Computed values

ordered CdS0.2Se0.6Te0.2 (R3m, rhombohedral), [11-20] axis strained uniaxially by +2.4% / LDA / atomic volume 27.4 Å3/atom